Simulation summary

With DFT-PBEsol, we obtain for Pb4SbBr5 in C2/m (remark: without LO-TO splitting) a highest phonon wavenumber at q = 0 (without LO–TO splitting) of 132 cm⁻¹.
With rVV10, we obtain for C4H16Cl4FeN2 in P21/c (at 0.5 GPa) a frequency of the lowest Γ-point optical mode (negative values denote imaginary frequencies) of 33.74 cm⁻¹.
Calculations on Cr1 W1 Zr10 in P-1, No. 2 ((001)-plane biaxial strain: +1.6%) with DFT-r2SCAN yield a calculated band gap of 0.00 eV.
Calculations on O9 Pb3 Ru1 Ti1 Zr1 in Amm2, No. 38 ((100)-plane biaxial strain: +2.4%, cell clamped out of plane) with PBEsol+DMFT yield a maximum PM-phase persistent d-shell moment of 1.555 Bohr magnetons and a maximum equal-time d-shell moment of 1.984 Bohr magnetons.